1. monoclinic WMo₂GeSi₅ [No. 8]: WC density of electronic states g(E) within roughly 0.2 eV on either side of the Fermi level 0.095 states/eV per atom
2. monoclinic silver chromium tin sulfide (AgCrSnS₄) [No. 10]: GGA-PBE (remark: doubtful) density of electronic states g(E) within roughly 0.2 eV on either side of the Fermi level 0.071 states/eV per atom, spin polarization near the Fermi level 33.80 %
3. trigonal SiSn [No. 164]: revPBE density of electronic states g(E) within roughly 0.2 eV on either side of the Fermi level 0.277 states/eV per atom
4. monoclinic tantalum molybdenum tungsten arsenide (TaMo₂WAs₆) [No. 8], -1.5% uniaxial strain along [010]: GGA-PBEsol density of electronic states g(E) within roughly 0.2 eV on either side of the Fermi level 0.465 states/eV per atom, strain energy 1.067 meV/atom, uniaxial stress (tension positive) -1.403 GPa